compound	system	theory	remark	result
amorphous Al2O3 with 7.2 OH/nm²	reaction ZnEt2 → ZnEt* + Et* (ZnEt2 = diethylzinc), 1.11 nm² cell, gas at 10 Pa	transition-state theory on rev-vdW-DF2//r2SCAN+rVV10	this method missed its lab check on sticking probabilities; an approximate top, which may be no true saddle; one patch of a glass that a learned potential made; other bonds change too; the slab has a lower form; with estimated vibrations	log10 of the rate constant of the reaction from the adsorbed state in s⁻¹ (250 °C) 1.6
clean Mo(110)	reaction MoO2Cl2 → MoO2Cl2* (between the inhibitors) at a full inhibitor layer of hexanethiol (bound by HexSH → C6H13S* + ½ H2; 5.9 per nm²), less one molecule per cell,, 1.54 nm² cell	rev-vdW-DF2//r2SCAN+rVV10	not checked against measurements; the inhibitors move aside, over an unknown barrier; the reference layer relaxed to a lower form	reaction energy (from the separated reactants to the adsorbed products) -2.99 eV
amorphous HfO2 with 6.7 OH/nm²	reaction O-H* + Hf(MeCp)2Me(OMe) → O-Hf(MeCp)2Me* + MeOH (Hf(MeCp)2Me(OMe) = methoxo(methyl)bis(methylcyclopentadienyl)hafnium) at a full inhibitor layer of ethanol (bound by EtOH + OH* → C2H5O* + H2O; 5.9 per nm²), 1.19 nm² cell, gas at 10 Pa	transition-state theory on r2SCAN+rVV10	not checked against measurements; a surface atom is drawn up, over an unknown barrier; an unconfirmed saddle; one patch of a glass that a learned potential made; with estimated vibrations	Arrhenius activation energy of the reaction from the adsorbed state (250 °C) 2.90 eV; log10 of the prefactor of the reaction from the adsorbed state in s⁻¹ (250 °C) 10.8; log10 of the rate constant of the reaction from the adsorbed state in s⁻¹ (250 °C) -17.1; log10 of the reverse rate constant in s⁻¹ (250 °C) 5.2; log10 of the reaction probability per collision (250 °C) -28.8
clean C54-TiSi2(001)	H2O adsorbed on a full inhibitor layer of butylphosphonic acid (bound by BuPO3H2 → PC4H10O3* + H*; 3.8 per nm²), 1.57 nm² cell, gas at 10 Pa	transition-state theory on optB88-vdW//r2SCAN+rVV10	r2SCAN+rVV10 missed its lab check on layers' densities and losses; includes a rearrangement of the surface; the slab has a lower form	log10 of the equilibrium fractional coverage by the intact molecule, ignoring reactions (250 °C) -5.7
bare Cu(111)	(ethylcyclopentadienyl)(pyrrolyl)ruthenium adsorbed on a full inhibitor layer of aniline (bound by aniline → C6H6N* + ½ H2; 5.4 per nm²), 1.48 nm² cell	transition-state theory on optB88-vdW//r2SCAN+rVV10	not checked against measurements; with estimated vibrations	log10 of the rate constant of molecular desorption in s⁻¹ (150 °C) 11.3; log10 of the rate constant of molecular desorption in s⁻¹ (250 °C) 12.6
SiOCH, modeled as methylated amorphous SiO2 with 2.8 Si-CH3 and 1.4 OH per nm²	reaction O-H* + Ru(EtCp)(dmpd) → O-Ru(dmpd)* + EtCpH (Ru(EtCp)(dmpd) = (2,4-dimethylpentadienyl)(ethylcyclopentadienyl)ruthenium), 1.45 nm² cell, gas at 10 Pa	transition-state theory on rev-vdW-DF2//r2SCAN+rVV10	this method missed its lab check on sticking probabilities; one patch of a glass that a learned potential made; the slab may have a lower form	log10 of the rate constant of the reaction from the adsorbed state in s⁻¹ (250 °C) -2.9
clean (100) surface of TiN	(1,3-cyclohexadiene)(p-cymene)ruthenium adsorbed on a full inhibitor layer of acetic acid (bound by AcOH → C2H3O2* + ½ H2; 5.6 per nm²), less one molecule per cell,, 1.78 nm² cell	transition-state theory on optB88-vdW//r2SCAN+rVV10	not checked against measurements; with estimated vibrations	Arrhenius activation energy of molecular desorption (250 °C) 1.15 eV; log10 of the rate constant of molecular desorption in s⁻¹ (150 °C) 5.2; log10 of the rate constant of molecular desorption in s⁻¹ (250 °C) 7.8; log10 of the rate constant of molecular desorption in s⁻¹ (350 °C) 9.6
Ru(0001), with a quarter layer of O in hcp hollows (2×2)	tetrakis(dimethylamido)hafnium adsorbed on a full inhibitor layer of aniline (bound by aniline → C6H6N* + ½ H2; 4.0 per nm²), less one molecule per cell,, 1.76 nm² cell	transition-state theory on r2SCAN+rVV10	not checked against measurements; with estimated vibrations	Arrhenius activation energy of molecular desorption (250 °C) 1.07 eV; log10 of the prefactor of molecular desorption in s⁻¹ (250 °C) 19.1; log10 of the rate constant of molecular desorption in s⁻¹ (150 °C) 6.3; log10 of the rate constant of molecular desorption in s⁻¹ (250 °C) 8.8; log10 of the rate constant of molecular desorption in s⁻¹ (350 °C) 10.4
amorphous Si3N4 with surface densities of 4.3 NH2 and 4.3 NH per nm²	reaction N-H* + SiCl4 → N-SiCl3* + HCl, 1.16 nm² cell, gas at 10 Pa	transition-state theory on ωB97M-V//r2SCAN+rVV10	r2SCAN+rVV10 missed its lab check on sticking probabilities; a lower path may exist; an adduct forms first, over the path's highest saddle; includes a surface proton's move; its edge-sharing tetrahedra may be unusually reactive; one patch of a glass that a learned potential made; the adsorbed by-product has given its proton to another atom; the slab has a lower form	log10 of the net rate per site in s⁻¹, ignoring competing reactions (150 °C) 2.6; log10 of the net rate per site in s⁻¹, ignoring competing reactions (250 °C) 2.1; log10 of the net rate per site in s⁻¹, ignoring competing reactions (350 °C) 1.8; log10 of the net rate per site in s⁻¹, ignoring competing reactions (450 °C) 1.5
clean W(110)	reaction [C4H9S]* + MoOF4 → F* + [C4H9S]MoOF3* at a full inhibitor layer of butanethiol (bound by BuSH → C4H9S* + ½ H2; 6.1 per nm²), 1.48 nm² cell, gas at 10 Pa	transition-state theory on optB88-vdW//r2SCAN+rVV10	not checked against measurements; from a constrained structure, not a true saddle; the adsorbed precursor is ionized, so this holds only at about one per cell; the top may be a constrained point on the way into the layer; with estimated vibrations	log10 of the rate constant of the reaction from the adsorbed state in s⁻¹ (400 °C) -5.2
Si0.5Ge0.5(100)-(2×1), with one H on each dimer atom	reaction Ge-H* + Ru(EtCp)2 → Ge-Ru(EtCp)* + EtCpH (Ru(EtCp)2 = bis(ethylcyclopentadienyl)ruthenium), 1.22 nm² cell	optB88-vdW//r2SCAN+rVV10	not checked against measurements; one random arrangement of the alloy	reaction energy (from the separated reactants to the adsorbed products) 0.10 eV; reaction energy (from the separated reactants to the separated products) 1.48 eV; reaction energy (from the separated reactants to the separated products, with the surface annealed) 1.38 eV; desorption energy of the gaseous product 1.38 eV
distorted cubic TaN(100), bare	reaction hexyne → C6H9* + H* (by C-H scission, on the surface's metal atoms; hexyne = 3-hexyne), 1.54 nm² cell	r2SCAN+rVV10	this method missed its lab check on barriers; a structure isn't fully relaxed; the ideal slab's distortion is peculiar to this cell	activation barrier (from the adsorbed state) 1.11 eV; transition-state energy (relative to the separated reactants) -1.36 eV